DFT results

With B3LYP-D4/C-PCM, we obtain for the intermediate in the aqueous cleavage of the Si-N bond of Si(NH2)3-NH2 (a cluster model of silicon nitride) by water (helped by F⁻) (3 further explicit waters, etchant at 1 mol/L, associative path; at this point: adduct) a Si-N distance (bond to the leaving group) of 2.077 Å, a Si-O distance (new bond) of 1.749 Å and an angle between the new bond and the bond to the leaving group of 177 degrees.
Calculations on an O atom (neighbours Zn at 1.95 Å (which has 4 O), In at 2.27 Å (4 O), In at 2.30 Å (6 O), In at 2.35 Å (6 O); 3.31 Å from the defect) at an O vacancy (charge +1; the missing O was bonded to 2 In and 1 Ga; nearest metals In at 2.0 Å, In at 2.1 Å, Ga at 2.8 Å, Zn at 3.7 Å and Ga at 3.8 Å) in amorphous In-Ga-Zn oxide (In:Ga:Zn = 2:1:1) with LAK on r²SCAN geometries (remark: a learned potential made the glass; this form is never the stable one in HSE06) yield a net s spin on the atom (in its PAW sphere) of 0.005 electrons and a net p spin on the atom (in its PAW sphere) of 0.057 electrons.